Computed values

Rh4IrPtAl6 (P4/mmm, #123); PET-OMat-S (machine-learned potential) (remark: without LO-TO splitting); highest-frequency Γ mode without LO–TO splitting 406 cm-1
Ca3ScNSb2 (Immm, #71), -0.5% strain applied along the [010] axis; DFT-HSE06; calculated smallest direct gap 0.818 eV; ΔE vs. the undeformed cell 0.285 meV atom⁻¹; uniaxial tensile stress (negative in compression) -0.655 GPa
Ti3Co13 (P-6m2); MEAM (force field); cell volume per atom 11.5 Å³/atom
NiPt (Pmma, #51), under 9 GPa; PBEsol+SOC; net magnetic moment μ 0.44 μB per atom [lab value: NiPt (disordered, Fm-3m) at ambient pressure: saturation moment per atom 0.25 μB (disordered, vibrating sample magnetometer)]
ZrIr7 (Fm-3m, #225); PET-OMat-S (machine-learned potential); formation enthalpy -0.36 eV per atom
Ni5PdIn9 (P31m, #157); HSE12s; cell volume per atom 17.9 Å³/atom
Fe3Pd (Pmmn, #59); HSEsol; electronic density of states near the Fermi level (within about 0.2 eV) 0.373 states/eV per atom; spin polarisation in the vicinity of the Fermi level -39.52 %; maximum local spin moment 3.395 Bohr magnetons
B19 MoIr (Pmma, #51); PBEsol+DMFT; largest paramagnetic-state d-shell local moment at long times 0.099 Bohr magnetons; max. d-shell μ_inst 1.764 Bohr magnetons; m*/m_band 1.074
RuNi7Ge4 (P-3m1); SevenNet-0 (machine-learned potential); second-order elastic constant C11 218.6 GPa; second-order elastic constant C12 213.8 GPa; second-order elastic constant C13 119.2 GPa; second-order elastic constant C33 224.8 GPa; second-order elastic constant C44 16.28 GPa
Ti3VN2 (Imma, #74); SevenNet-l3i5 (machine-learned potential); cell volume per atom 12.0 Å³/atom
PbTi2SnO6 (Amm2), -1.5% uniaxial strain along [100], other dimensions held; DD-r²SCANH; calculated smallest direct gap 2.858 eV
YAgTe2 (P-3m1, #164); AM05; cell volume per atom 27.4 Å³/atom
MnFeCoNi (I-4m2, #119); MEAM (force field); bulk modulus K 186 GPa
Li3TaS3Te (R3m, #160); DFT-r2SCAN; formation enthalpy -1.23 eV per atom
CsTiS2 (R3m); DFT-r2SCAN; net magnetic moment μ 0.25 μB per atom
kesterite Cu2ZnSiS4 (I-4); WC; formation enthalpy -0.66 eV per atom